Simulation summary

We ran r²SCAN+rVV10 on an MFM capacitor at V = 0 (film: Pca21 Hf<sub>0.5</sub>Zr<sub>0.5</sub>O<sub>2</sub> (001), both electrodes: IrO<sub>2</sub> (100) with O termination) (4 cation planes thick, ordered alloy, rutile IrO2 strained to fit the film, abrupt single-domain model, polarization counted from cubic fluorite, polarity named as it started, at the interface that the polarization points toward) (remark: not checked against measurements; the film distorted out of its phase; the film reconstructed here) and found that its areal density of contacts from the film's O to the electrode's Ir is 7.6 per nm², its shortest length of contacts from the film's O to the electrode's Ir is 1.89 Å, its mean length of contacts from the film's O to the electrode's Ir is 1.99 Å, its areal density of contacts from the film's Hf to the electrode's O is 5.0 per nm², its shortest length of contacts from the film's Hf to the electrode's O is 2.08 Å and its mean length of contacts from the film's Hf to the electrode's O is 2.17 Å.